Computed values

With optB88-vdW, we obtain for La3CuGeSe7 [P63] a length of lattice vector a of 10.769 angstrom and a c of 6.194 angstrom. Measurements on La3CuGeSe7 (P63) find a = 10.725 Å (hexagonal).